ωB97X-D3(BJ) gives the gas-phase reaction Hf(CH3)2Cp2 + Si(O)(OSiH3)2 → Hf(OSi(CH3)(OSiH3)2)(CH3)Cp2 (second reactant: a molecular model of a silanone, which is an Si=O; surface modeled: silica) an entropy change of the reaction at 298 K and 1 bar of -203.9 J/(mol K) and a change in zero-point energy on reaction of 11.6 kJ mol⁻¹.
LAK + Boltzmann transport with a constant mean free path predicts that LiLaGe2 (space group Pnma) (r2SCAN structure, axes b < a < c) (remark: the same calculation in r2SCAN missed its lab check; so anisotropic that a polycrystal's value can lie far from the mean) has a 295 K Hall concentration (unsigned, from the mean Hall coefficient) of 2.76 ×10²² cm⁻³ and a ratio of Hall mobility to mean free path (in nm) at 295 K of 0.470 cm²/(V s).
PBEsol ΔSCF on r²SCAN+rVV10 geometries predicts that an N atom (in AlCl2H5HfN3; bonded to 2 H, Al and Hf) of the adsorbed product of the step Hf-N-H* + AlCl3 → Hf-N-AlCl2* + HCl (earlier: HfCl4 binds at N-H and loses Cl as HCl, then NH3 replaces the grafted group's Cl with NH2, releasing HCl (three times)) on (0001) surface of β-Si3N4 with NH2 and NH coverages of 6.0 and 6.0 nm⁻² (surface coverage 0.67 nm⁻²) (remark: not checked against measurements; the product may have lower forms) has a N 1s chemical shift referenced to the nitrogen atom bonded to 3 H in the free NH3 molecule of -3.38 eV.
r²SCAN+rVV10 predicts that a freestanding (001)-oriented monoclinic Hf0.5Zr0.5O2 (P21/c) thin film with a thickness of 3 cation layers (alternately stacked hafnium and zirconium planes, uncoated) (remark: not checked against measurements; it may have no barrier to the lower form; only metastable) has a ⟨q_Bader⟩ of cations in cation layer 1 (numbered from the higher-E_vac side) of 2.59 e, a ⟨q_Bader⟩ of cations in cation layer 2 (numbered from the higher-E_vac side) of 2.66 e and a ⟨q_Bader⟩ of cations in cation layer 3 (numbered from the higher-E_vac side) of 2.58 e.
PBE0-D3(BJ) predicts that gaseous IrF3 has an E(BS singlet) − E(triplet) of 34.4 kJ mol⁻¹.
scalar-relativistic MP2 predicts that a neutral Xe atom interacting with a neutral Bi atom in vacuum (lowest electronic state found, unrestricted calculation) (remark: unlike r2SCAN's) has a N↑ − N↓ at 0.9 Å separation of 3.
r²SCAN+rVV10 gives the reaction Zn (adatom) + Ga (top layer) → Zn (top layer) + Ga (adatom) (an adatom's exchange into the top layer) on clean GaN(10-10) (1.32 nm² cell) (remark: not checked against measurements) a ΔE_rxn of -0.11 eV.
PBE0-D3(BJ) predicts that gaseous Zr(CH2Ph)(NMe2)3 has a Zr-C bond length (central atom to ligand) of 2.297 Å, a Zr-N bond length (central atom to ligand) of 2.032 Å, a partial charge on the central Zr from IAO population analysis of 1.36 e and a q_Bader(Zr), central atom of 2.32 e.